We ran rigid-ion Morse (force field) on SnGeO4 (P-421m) and found that its total-energy difference E − E(ordered Cmmm) is 2.082 meV/atom.
We ran MACE-MPA-0 (machine-learned potential) on VW (R-3m) and found that its total-energy difference E − E(ordered Cmmm) is 2.723 meV/atom.
We ran LAK on ordered MgS0.5Se0.25Te0.25 (Imma) (Imma-type order, 46% pairs of dissimilar atoms) (remark: doubtful: it includes the strain energy of another functional's geometry) and found that its total-energy difference E − E(ordered Cmmm) is -23.48 meV/atom.
We ran DFT (PBEsol) on YInN2 (Pmmn) and found that its total-energy difference E − E(ordered Cmmm) is -18.38 meV/atom.
When ordered Sn0.25Si0.75O2 (Cmmm) (Cmm2 ordered phase) is calculated with SevenNet-l3i5 (machine-learned potential), the total-energy difference E − E(ordered Cmmm) is 0.000 meV/atom.